vdW-DF-C09 predicts that alpha-CW has an electronic density of states near the Fermi level (within about 0.2 eV) of 0.147 states/eV per atom. r2SCAN gives intermetallic RuNiAl2 (Fm-3m) an electronic density of states near the Fermi level (within about 0.2 eV) of 0.389 states/eV per atom and an average electron speed at the Fermi level of 4.408 10⁵ m/s. PBEsol gives zirconium titanium carbide (ZrTi2C3) (P-3m1) an electronic density of states near the Fermi level (within about 0.2 eV) of 0.152 states/eV per atom, a direction-averaged ωp of 3.491 eV, a basal-plane Drude plasma energy ħω_p of 3.430 eV, a bare c-axis plasma frequency ωp,c of 3.609 eV, a ⟨ρλ⟩ (orientational average) of 25.00 10⁻¹⁶ Ω m² and a ρλ figure of merit for basal-plane transport of 26.36 10⁻¹⁶ Ω m². r2SCAN predicts that tantalum titanium carbide (Ta2TiC3) (Immm) has an electronic density of states near the Fermi level (within about 0.2 eV) of 0.285 states/eV per atom. PBE predicts that AlNTi2 MAX phase has an electronic density of states near the Fermi level (within about 0.2 eV) of 0.461 states/eV per atom. LDA gives hafnium zirconium nitride (Hf3ZrN4) (Pm-3m) (in the unit cell of Hf3TiN4) an electronic density of states near the Fermi level (within about 0.2 eV) of 0.294 states/eV per atom. Measurements on Pd (Fm-3m) at ambient pressure find a plasma energy of 6.5 eV (crystalline, Drude fit). AM05 predicts that Pd (Fm-3m) (6 GPa) has an electronic density of states near the Fermi level (within about 0.2 eV) of 2.077 states/eV per atom, an average electron speed at the Fermi level of 3.062 10⁵ m/s, a direction-averaged ωp of 7.670 eV and a ⟨ρλ⟩ (orientational average) of 3.965 10⁻¹⁶ Ω m². LAK predicts that AuPd2In (P-3m1) (on the lattice of AuAg2In) has an electronic density of states near the Fermi level (within about 0.2 eV) of 0.441 states/eV per atom.